Computed values

compound & space group & case & method & remark & largest lasting moment of a d shell in the paramagnet [μB] & largest instantaneous moment of a d shell [μB] \\
\hline
lanthanum iron palladium oxide (La₂FePdO₆) & #148 & neutral point defect v_La, 30-site supercell & PBEsol+DMFT & not the ground state & 4.522 & 4.577 \\